DFT results

crystal & space group & system & theory & remark & result \\
\hline
Ag2TlAlS4 & I-4 & - & rSCAN & - & calculated largest energy gap near the Fermi level 1.494 eV; calculated highest occupied to lowest unoccupied eigenvalue gap 0.866 eV \\
Li4Mg2SiGe & Cmm2 & P substituting for Si, 1 in 4 & HSE & - & calculated largest energy gap near the Fermi level 0.313 eV; calculated highest occupied to lowest unoccupied eigenvalue gap 0.000 eV \\
Cs2TeCl4I2 & I4/mmm & neutral Cl vacancy, 36-atom cell & HSE & - & calculated largest energy gap near the Fermi level 1.590 eV; calculated highest occupied to lowest unoccupied eigenvalue gap 1.590 eV; total magnetic moment per cell 1 μB; largest single-site spin moment (m_max) 0.372 μB \\
Sr2CoTaO6 & Fm-3m & Mn substituting for Co, 1 in 4 & HSE & doubtful & calculated largest energy gap near the Fermi level 2.271 eV \\